Task: estimate the r²SCAN result for S₂Sc₃Si (011) (space group Immm) (a half layer of Sc termination above S, Sc and Si).
Answer: surface energy γ 1.28 J/m²

Task: estimate the r²SCAN with HSE06 band edges result for Cl on O's site in TiSn2O4 (space group P42/mbc) (site 8h at 0.1 0.62 0).
Answer: N_unpaired (q = +1) 0.00 and N_unpaired (q = 0) 1

Q: What does r²SCAN+U give for the (-111) surface of Ca2Fe3O8 (space group P-1) (ending in O over O and O, from the bulk band edges)?
A: The VBM depth below vacuum is 6.57 eV.

Task: estimate the r²SCAN with HSE06 band edges result for substitutional magnesium on the aluminum site in chalcopyrite AgAlSe₂ (optimal growth conditions for forming the defect).
Answer: E_f(q = 0, E_F = E_VBM) 1.12 eV and E_f(q = -1, E_F = E_VBM) 1.30 eV

Q: What does r²SCAN with HSE06 band edges give for substitutional nitrogen on the oxygen site in Al₄B₆O₁₅ (space group R3) (9b position, fractional coordinates 0.15, 0.12, 0.86) (remark: further charges may be stable)?
A: The 300 K emission peak width (FWHM) for capture of a CBM electron by the 0 charge state is 0.95 eV.

Q: What does r²SCAN give for a complex of a gallium vacancy defect and the hydrogen interstitial in GaInO₄Zn (space group P2/m) (ordered arrangement of the alloy atoms) (remark: the host may rearrange around v_Ga–H_i(0))?
A: The metastable charge-state transition level (−/0) referenced to the VBM is 0.32 eV.

Task: estimate the r²SCAN with HSE06 band edges result for substitutional molybdenum on the tantalum site in CsO₁₂Se₂Ta₃ (space group P3̄m1) (2d (1/3, 2/3, z) with z = 0.3) (remark: further charges may be stable).
Answer: photoluminescence linewidth at 300 K for recombination of a valence-band hole with the defect in charge state -2 0.52 eV

Q: What does r²SCAN give for thortveitite-type Er₂O₇Si₂ (111) (O termination above ErO, from the bulk band edges) (remark: 4f levels left out)?
A: The electron affinity is 1.26 eV.

Q: What does r²SCAN give for a neutral yttrium vacancy defect in GaMgY (space group P6̄2m) (Y-rich regime)?
A: The E_f (unrelaxed) is 3.38 eV.

Q: What does r²SCAN+rVV10 give for orthorhombic Br₃CsPb (001) (space group Pnma) (a half layer of Br termination above Pb)?
A: The Δz of surface Br (positive away from the slab center) is -0.18 Å.

Q: What does DD-RSH-CAM give for substitutional sodium on the gallium site in beta-Ga₂O₃ (Wyckoff site 4i, x = 0.34, y = 0, z = 0.19)?
A: The charge-state transition level (−/0) referenced to the VBM is 1.53 eV, the charge-state transition level (−/0) under the CBM is 4.20 eV, the charge-state transition level (2−/−) referenced to the VBM is 2.87 eV and the charge-state transition level (2−/−) under the CBM is 2.86 eV.

Task: estimate the r²SCAN result for the (0001) surface of Nb5Si3B (space group P63/mcm) (ending in Nb2B over Nb3Si3).
Answer: work function 3.12 eV

Q: What does r²SCAN give for NbTi₆Zn₅ (010) (space group Cmmm) (Ti₂Zn₂ termination above Ti₂NbZn)?
A: The μ_loc (topmost Ti atoms) is 0.82 μB.

Task: estimate the HSE06 result for cubic BaO₃Ti (100) (a half layer of TiO₂ termination above BaO, from the bulk band edges).
Answer: VBM depth below vacuum 6.76 eV

Task: estimate the DD-RSH-CAM result for the hydrogen interstitial in chalcopyrite AgInSe₂.
Answer: charge-state transition level (0/+) referenced to the VBM 1.29 eV and charge-state transition level (0/+) under the CBM 0.01 eV

Task: estimate the r²SCAN+rVV10 result for the (10-11) surface of GeSiTe3 (space group P-31m) (ending in Te over Ge).
Answer: Δz of surface Te (positive away from the slab center) -0.10 Å

Q: What does r²SCAN give for a dilute Se impurity in AlC₂Ta₃ (space group P6₃/mmc) (remark: it replaces Al; with a chemical potential of -0.37 eV for the replaced atom)?
A: The solution energy relative to the elemental solute is 1.78 eV.

Q: What does DD-RSH-CAM give for Li on Ca's site in Ca3B2N4 (space group Pnnm) (site 4g at 0.25 0.24 0) (remark: further charges may be stable)?
A: The charge-state transition level (−/0) referenced to the VBM is 0.77 eV and the charge-state transition level (−/0) under the CBM is 3.73 eV.

Q: What does r²SCAN give for olivine-type Al₂MgS₄ (100) (Mg termination above 2 S)?
A: The surface energy γ is 0.58 J/m².

Task: estimate the r²SCAN with HSE06 band edges result for substitutional titanium on the tantalum site in LiO₈Ta₃ (space group C2/c) (8f (0.24, 0.09, 0.75)).
Answer: 0–0 transition energy for electron capture starting from charge state 0 3.93 eV, lattice relaxation energy for electron capture by the 0 charge state 1.31 eV, average phonon energy for electron capture in charge state 0 61 meV, lower bound on the HR factor for electron capture at charge 0 21.6, classical electron capture barrier ΔE_b (initial charge 0) 1.31 eV and PL peak position for radiative electron capture by the 0 charge state 2.62 eV

Task: estimate the r²SCAN+rVV10 result for InSe₃Y (space group R3m).
Answer: strain ε of the layer when freed from the bulk -0.2 %, d_interlayer (bulk) 9.70 Å and minimum interlayer atom–atom distance 3.81 Å

Task: estimate the r²SCAN result for a dilute Y impurity in BCoMo (space group Pnma) (remark: it replaces Mo).
Answer: solution energy referenced to the solute chemical potential at saturation 2.61 eV and solute relaxation volume 8.4 Å³ per solute atom

Task: estimate the r²SCAN+rVV10 with HSE06 band edges result for a selenium vacancy defect in ScSe₃Y (space group C2/m) (Wyckoff 4i, x = 0.25, y = 0, z = 0.74, growth conditions giving the defect its lowest formation energy) (remark: further charges may be stable).
Answer: defect formation energy E^f for a mid-gap Fermi level 1.24 eV

Task: estimate the r²SCAN result for the (112) surface of SrRh2F11 (space group I4/mcm) (ending in F over 2 F, 2 F and Rh).
Answer: surface energy γ 0.21 J/m²